First-principles data

According to PET-OMAD-S (machine-learned potential), the (11-20) As1 Hf2 P1 surface (#160) (7.3 Å thick) has a surface energy of 1.81 J/m2.
At the MACE-MPA-0 (machine-learned potential) level, the (110) Co1 Cr1 Fe1 Ga1 surface (#216) (8.0 Å thick) shows a surface energy of 1.89 J/m2.
At the HISS+SOC level, the (100) D022 WNi3 surface (3.5 Å thick) (remark: doubtful: it includes the strain energy of another functional's geometry) shows a surface energy of 2.89 J/m2.
At the PBEsol level, the (10-11) Co6 Nb6 Ta1 surface (#166) (12.6 Å thick) shows a surface energy of 3.11 J/m2.
At the HISS level, the (11-20) C2 Cu1 N1 Zr4 surface (#166) (6.6 Å thick) (remark: doubtful: it includes the strain energy of another functional's geometry) shows a surface energy of 2.63 J/m2.
According to HISS, the (11-20) Cu3 Ni2 Pt1 surface (#187) (6.4 Å thick) (remark: doubtful: it includes the strain energy of another functional's geometry) has a surface energy of 0.71 J/m2.
At the MACE-MPA-0 (machine-learned potential) level, the (10-10) surface of hexagonal ZrO (P-62m) (16.7 Å film) shows a surface energy of 0.79 J/m2.
According to HSE06, the (100) Cd1 Cu2 S4 Si1 surface (#121) (5.4 Å thick) has a surface energy of 0.74 J/m2.
According to PBEsol, the (010) Hf1 Ni1 P1 surface (#62) (7.3 Å thick) has a surface energy of 2.36 J/m2.
At the PBEsol level, the (101) N2 Te1 U2 surface (#139) (7.3 Å thick) shows a surface energy of 1.33 J/m2.
According to r2SCAN, the (111) Ra2 Sn1 surface (#225) (14.7 Å thick) has a surface energy of 0.30 J/m2.
At the r2SCAN+SOC level, the (100) Ca2 In1 Ir2 surface (#127) (6.9 Å thick) (remark: doubtful: it includes the strain energy of another functional's geometry) shows a surface energy of 1.12 J/m2.
According to HSE06, the (110) surface of PtNiCu3 (Imm2) (8.4 Å film) (remark: doubtful: it includes the strain energy of another functional's geometry) has a surface energy of 1.40 J/m2.
At the r2SCAN+rVV10 level, the (001) Co1 Ga3 Hf3 surface (#12) (12.4 Å thick) shows a surface energy of 2.34 J/m2.
At the PBEsol level, the (11-20) Co1 Cu2 Ni3 surface (#156) (6.2 Å thick) shows a surface energy of 2.48 J/m2.
At the HSE12 level, the (001) surface of MgGaAs (C2) (15.0 Å film) (remark: doubtful: it includes the strain energy of another functional's geometry) shows a surface energy of 0.34 J/m2.